Ni2Sc5Sb (I4/mcm, no. 140) by PBEsol+DMFT at 600 K with a fixed double counting, paramagnetic => PM-state E_gap (DMFT) 0.0 eV, DMFT mass enhancement 1.02, Sommerfeld parameter γ per f.u. in dynamical mean-field theory (DMFT) 20.2 mJ/(mol K²), maximum DMFT instantaneous local moment √⟨m_z²⟩ 1.02 Bohr magnetons, DMFT long-time local moment along one axis in the paramagnetic state, maximum over sites 0.04 Bohr magnetons
double perovskite OsYSr2O6 by DFT (r2SCAN) => density 6.63 g/cm3, formation energy ΔEcp relative to the most competing phases -56 meV/atom, cohesive energy (E_coh) 6.04 eV/atom
Fe4DySi2 (Pnnm, no. 58) by DFT (r2SCAN) => V/N 14 Å³/atom
PtBa2H6 (Cmce, no. 64) by hybrid DFT (HSE06) => calculated band gap Eg 2.7 eV
geikielite (magnesium titanate) (R-3, no. 148) by an optimally tuned hybrid (PBE-based) => calculated difference between the minimum direct gap and the fundamental gap with the optimally tuned hybrid functional 0.02 eV, short-range HFX fraction αSR (tuned) 25.3 %, quadratic spread of the Wannier function used to tune the functional 1.00 Å²
La2MnGe4 (Amm2) by DFT (r2SCAN) => density 6.45 g/cm3, formation energy ΔEcp relative to the most competing phases 48 meV/atom, cohesive energy (E_coh) 4.48 eV/atom, electronic DOS g(EF) 0.37 per eV per atom
FeCo2B (Pnma), (101) surface by DFT (r2SCAN) => work function φ 4.3 eV
Zn4MgS5 (I-4, no. 82) by hybrid DFT (HSE06) => calculated band gap Eg 3.6 eV